Calculated properties

When 4-atom Cu cluster on H-passivated Si(110) with one H per surface Si atom (minimum-energy surface-parallel geometry) is calculated with r²SCAN+rVV10, the shortest Cu-Cu distance in the cluster is 2.24 angstrom, the shortest distance to a surface H atom is 1.64 angstrom, the Hirshfeld-partitioned net spin moment on the supported cluster is 0.0 μB and the cluster–support adhesion energy, E_adh (gas-phase cluster fixed in the adsorbed geometry as reference, positive for binding) is 2.80 eV.

When Cu_5 on θ-TaN(0001) terminated by 1 ML NH at the next N sites (lowest in energy among the heaped or upright isomers) is calculated with GGA-PBEsol (remark: an idealized termination), the shortest Cu-Cu distance in the cluster is 2.29 angstrom, the shortest distance to a surface N atom is 2.02 angstrom, the net atomic charge summed over the cluster, Bader method is 0.44 e, the Hirshfeld-partitioned net spin moment on the supported cluster is 0.0 μB and the cluster–support adhesion energy, E_adh (gas-phase cluster fixed in the adsorbed geometry as reference, positive for binding) is 2.75 eV.

When copper cluster (n = 6) on a monolayer WS₂ support (minimum-energy surface-parallel geometry) is calculated with r²SCAN+rVV10 (remark: the flat form isn't level), the shortest Cu-Cu distance in the cluster is 2.35 angstrom, the shortest distance to a surface S atom is 2.24 angstrom, the net atomic charge summed over the cluster, Bader method is 0.62 e, the Hirshfeld-partitioned net spin moment on the supported cluster is 0.0 μB and the cluster–support adhesion energy, E_adh (gas-phase cluster fixed in the adsorbed geometry as reference, positive for binding) is 3.20 eV.

We ran r²SCAN+rVV10 on a 4-atom Cu cluster on Cu(100) (lowest flat-lying form) and found that its shortest Cu-Cu distance in the cluster is 2.46 angstrom, its shortest distance to a surface Cu atom is 2.40 angstrom, its net atomic charge summed over the cluster, Bader method is -0.07 e, its Hirshfeld-partitioned net spin moment on the supported cluster is 0.0 μB and its cluster–support adhesion energy, E_adh (gas-phase cluster fixed in the adsorbed geometry as reference, positive for binding) is 9.31 eV.

When a 4-atom Cu cluster on hydroxylated α-Al2O3(0001), with 15.3 bridging OH per nm² (lowest flat-lying form) is calculated with r²SCAN+rVV10 (remark: the flat form isn't level), the shortest Cu-Cu distance in the cluster is 2.29 angstrom, the shortest distance to a surface O atom is 2.02 angstrom, the net atomic charge summed over the cluster, Bader method is 0.05 e, the Hirshfeld-partitioned net spin moment on the supported cluster is 0.0 μB and the cluster–support adhesion energy, E_adh (gas-phase cluster fixed in the adsorbed geometry as reference, positive for binding) is 2.58 eV.

When a 6-atom Cu cluster on TiN(111) capped by 1 ML NH occupying the N sites of the following layer (lowest in energy among the heaped or upright isomers) is calculated with r²SCAN+rVV10 (remark: an idealized termination), the shortest Cu-Cu distance in the cluster is 2.33 angstrom, the shortest distance to a surface N atom is 2.01 angstrom, the net atomic charge summed over the cluster, Bader method is 0.78 e, the Hirshfeld-partitioned net spin moment on the supported cluster is 0.3 μB and the cluster–support adhesion energy, E_adh (gas-phase cluster fixed in the adsorbed geometry as reference, positive for binding) is 3.44 eV.

When Cu_2/Ge(100)-p(2×2), clean, asymmetric dimers (lowest in energy among the heaped or upright isomers) is calculated with r²SCAN+rVV10 (remark: an atom lies within the surface), the shortest Cu-Cu distance in the cluster is 2.53 angstrom, the shortest distance to a surface Ge atom is 2.41 angstrom, the net atomic charge summed over the cluster, Bader method is 0.20 e, the Hirshfeld-partitioned net spin moment on the supported cluster is 0.0 μB and the cluster–support adhesion energy, E_adh (gas-phase cluster fixed in the adsorbed geometry as reference, positive for binding) is 4.49 eV.

We ran r²SCAN+rVV10 on Cu_5 on monolayer h-BN (minimum-energy surface-parallel geometry) (remark: the flat form may be barely stable, or a saddle; the flat form isn't level) and found that its shortest Cu-Cu distance in the cluster is 2.30 angstrom, its shortest distance to a surface N atom is 2.19 angstrom, its net atomic charge summed over the cluster, Bader method is 0.06 e, its Hirshfeld-partitioned net spin moment on the supported cluster is 0.9 μB and its cluster–support adhesion energy, E_adh (gas-phase cluster fixed in the adsorbed geometry as reference, positive for binding) is 1.32 eV.

When Cu_3 on Ru(0001)-(2×2)-O (0.25 ML, hcp sites) (minimum-energy surface-parallel geometry) is calculated with r²SCAN+rVV10 (remark: the slab's magnetism may be an artefact), the shortest Cu-Cu distance in the cluster is 2.36 angstrom, the shortest distance to a surface O atom is 1.96 angstrom, the net atomic charge summed over the cluster, Bader method is 0.85 e, the Hirshfeld-partitioned net spin moment on the supported cluster is 0.0 μB and the cluster–support adhesion energy, E_adh (gas-phase cluster fixed in the adsorbed geometry as reference, positive for binding) is 6.73 eV.

When a 3-atom copper cluster supported on the bare (101̄0) surface of wurtzite ZnO (minimum-energy surface-parallel geometry) is calculated with r²SCAN+rVV10, the shortest Cu-Cu distance in the cluster is 2.31 angstrom, the shortest distance to a surface O atom is 1.91 angstrom, the net atomic charge summed over the cluster, Bader method is 0.47 e, the Hirshfeld-partitioned net spin moment on the supported cluster is 0.6 μB and the cluster–support adhesion energy, E_adh (gas-phase cluster fixed in the adsorbed geometry as reference, positive for binding) is 4.52 eV.